DFT results

At the HSE06 level, CoPdNi$_4$ in Cmmm ((001) biaxial strain, ε = +0.75%) (remark: doubtful: the cell isn't fully relaxed) shows an electronic density of states near the Fermi level (within about 0.2 eV) of 0.366 states/eV per atom, a spin polarisation of the electronic states near the Fermi level of -45.21 %, a maximum local spin moment of 2.361 Bohr magnetons and a mean in-plane stress (negative in compression) of 2.291 GPa.
At the MACE-MPA-0 (machine-learned potential) level, LaAgZn2Al in Imm2 shows a volume per atom of 21.1 Å³ per atom.
According to WC, layered LiNbO$_2$ has a theoretical band gap E$_g$ of 1.67 eV.
At the PBEsol level, ScAuF4 in P4/mmm shows an electron effective mass of 0.58 mₑ.